AlGeTe₃ [P3̄1m], 2D form, 1 layer; PBEsol+D3(BJ); ionization energy: 5.18 eV
BiKSSe [R3m], neutral selenium vacancy defect, 28-atom cell, from the pure elements; r2SCAN+rVV10; energy of formation: 2.46 eV
two-layer pseudowollastonite (CaSiO₃) [C2/c], antimony substitutional on silicon (site 1 of 2), 1 in 6; r2SCAN; cell spin magnetic moment: 1 Bohr magnetons; max. atomic spin moment m_s: 0.277 Bohr magnetons
Ca2Ta2O7 [Fd-3m], Bi substituting for Ca, 1 in 8; r2SCAN; substitutional energy: 6.26 eV
HfGeO4 [I41/amd], (100) surface, 10.0 Å film; TASK; EA: 2.38 eV
SnTl₂F₂Cl₄ [C2/m]; rev-vdW-DF2; volume: 24.8 Å³/atom
(112̄0) AgMgCl₃ surface [R3̄], 13.0 Å film; PBEsol; ionization energy: 6.94 eV
PtHf₃S₄Te₄ [P2/m], neutral interstitial sulfur, 24-atom cell, from the pure elements; r2SCAN+D3(BJ); energy of formation: 0.05 eV
scheelite LuNbO4 [I41/a], (001) surface, 10.7 Å film; HISS; ionization energy: 9.13 eV
(100) In₂AgPSe₂ surface [I4̄m2], 8.4 Å film; r2SCAN+SOC (remark: doubtful: it includes the strain energy of another functional's geometry); specific surface energy: 0.50 J/m²
GaIn₄Te₃Se₂ [Cm], neutral tellurium vacancy defect (site 2 of 3), 30-atom cell; PBEsol; average outward relaxation of the first-neighbor shell around the defect: -0.584 Å; maximum host-atom displacement: 3.020 Å
NiBiAsO5 [P-1], Co substituting for Ni, 1 in 4; TASK; cell spin magnetic moment: 9.005 Bohr magnetons; max. atomic spin moment m_s: 2.753 Bohr magnetons
ZrSe₃ [P2₁/m], bismuth substitutional on selenium (site 3 of 3), 16.7% Bi; HSE06+D3(BJ); computed highest occupied to lowest unoccupied eigenvalue gap: 0.000 eV
ZnAl₂GaCo₃ [C2/m]; PBEsol; total magnetic moment per atom: 0.07 μ_B/atom
ZnSr₄ [Pm3̄m], gallium substitutional on zinc, 1 in 8; r2SCAN; cell parameter a: 6.310 Å; ⟨d_NN⟩ (dopant site, 6-fold coordination): 3.134 Å; change in average atomic volume: 0.204 %
AuNi₄Tm [F4̄3m], cadmium substitutional on gold, 1 in 4; PBEsol (remark: doubtful: the cells may be in different spin or electronic states, so their differences needn't come from the stated change); substitutional energy: -0.15 eV
GaPOS₃ [P1], neutral oxygen vacancy defect, 36-atom cell, from the pure elements; r2SCAN; energy of formation: 3.82 eV
cubic perovskite NbBaO₃ [Pm3̄m]; PBEsol+DMFT; largest local d moment surviving at long times in the paramagnet: 0.207 Bohr magnetons; largest instantaneous d-shell moment m_inst: 1.488 Bohr magnetons
(010) InAg₂Au₆ surface [C2/m], 6.3 Å film; PET-OMAD-S (machine-learned potential); specific surface energy: 1.09 J/m²
(112̄0) NaKTeBr₆ surface [P312], 7.3 Å film; HSE06; computed E_g^dir: 2.977 eV
(100) Ca₄Sb₂N surface [I4/mmm], 4.7 Å film; LDA (remark: doubtful); density of states within about 0.2 eV of the Fermi energy: 1.099 states/eV per atom
Al₄InCuO₈ [F4̄3m]; r2SCAN; computed largest eigenvalue gap in the neighborhood of the Fermi level: 1.247 eV; computed highest occupied to lowest unoccupied eigenvalue gap: 0.238 eV
Pd₂RbF₅ [Imma], neutral palladium vacancy defect (4-fold site), 32-atom cell; PBEsol; density of states within about 0.4 eV of the Fermi energy: 0.358 states/eV per atom
(100) TaZrN₃ surface [Pnma], 5.7 Å film; r2SCAN+D3(BJ)-ATM; specific surface energy: 1.42 J/m²